Simulation summary

Formula & Symmetry & System & Method & Remark & Formation energy [eV] \\
\hline
BaPbSn$_2$O$_6$ & No. 25 & neutral $\mathrm{Ba_{Pb}}$, relative to the pure elements, supercell of 40 atoms & MACE-MPA-0 (machine-learned potential) & - & -4.00 \\
ordered Sn$_{0.125}$Ge$_{0.125}$Si$_{0.75}$ & No. 156 & neutral $\mathrm{V_{Si}}$ (site 5 of 6), relative to the pure elements, supercell of 32 atoms & r2SCAN+SOC & doubtful: it includes the strain energy of another functional's geometry & 2.32 \\